First-principles data

full-Heusler ZrRu2Sn, (001) in-plane biaxial strain of +0.5% by r²SCAN → mean atomic volume 17 A^3/atom
AlBP2 [P3m1, no. 156], uniaxial strain ε = +2% along [11-20] by PET-MAD-S 1.6 (machine-learned potential) → mean atomic volume 16 A^3/atom
HfZrIr2As2 (hafnium zirconium iridium arsenide) [P-4m2, no. 115] by BEEF-vdW → mean atomic volume 19 A^3/atom
HfZrS4 [P2/m], -1% uniaxial strain along [010] by r2SCAN+rVV10 → mean atomic volume 23 A^3/atom
SiTe2 [I-42d, no. 122], uniaxial strain ε = +1.6% along [001] by PET-OMat-S (machine-learned potential) → mean atomic volume 36 A^3/atom
Ti3IrGa5 [P-62m] by MS-PBEl → mean atomic volume 16 A^3/atom
K2Na2HgAs2 (potassium sodium mercury arsenide) [R-3m, no. 166] by mBEEF → mean atomic volume 33 A^3/atom
KNaHgF6 [P312] by r2SCAN+SOC → mean atomic volume 18 A^3/atom
Ag5BrI4 [I4/mmm, no. 139], (110) in-plane biaxial strain of +2% by r²SCAN → mean atomic volume 28 A^3/atom
BaPt4Mg intermetallic [F-43m, no. 216] by LDA → mean atomic volume 19 A^3/atom
LaFeGa5 intermetallic [P4/mmm, no. 123] by PET-OMat-S (machine-learned potential) (remark: not the ground state) → mean atomic volume 19 A^3/atom
AgAl3Sb2Te2 [P-4m2, no. 115] by r²SCAN → mean atomic volume 30 A^3/atom